| crystal | space group | method | formation energy from the elements [eV per atom] | observed |
|---|---|---|---|---|
| Cu4NiHo | Cmmm | r2SCAN meta-GGA | -0.23 | - |
| ilmenite SnMgO3 | - | r2SCAN+rVV10 | -2.38 | - |
| Ca3SiN3 | R-3 | r2SCAN meta-GGA | -1.26 | - |
| Suzuki phase MgLi6Br8 | - | HSE06 hybrid DFT | -1.67 | - |
| Bi2MgSnO6 | P21/c | r2SCAN+rVV10 | -1.85 | - |
| Na2ZrO6H6 | P-3 | r2SCAN+rVV10 | -1.79 | - |
| pre-perovskite PbTiO3 | I4/m | HSE06 hybrid DFT | -2.38 | PbTiO3 (distorted CaTiO3 type, P4mm): formation enthalpy = -286.5 kcal/mol, or -2.485 eV/atom (298 K) |
| ZrCaAs2 | I41/amd | r2SCAN meta-GGA | -1.34 | - |
| Ca2TlPb5 | Pbam | r2SCAN+rVV10 | -0.40 | - |
| Sc4GeSe3 | I4/mmm | r2SCAN meta-GGA | -1.66 | - |
| Ba2HfTiO6 | Fm-3m | HSE06 hybrid DFT | -3.34 | - |
| Ga2TeS2 | I41md | r2SCANh | -0.73 | - |